## Ag12AuSn3 [Amm2, no. 38], neutral silver vacancy (V_Ag) (site 6 of 7), supercell size: 32 atoms, reference: pure elements
DFT-PBEsol results
formation energy: 0.8 eV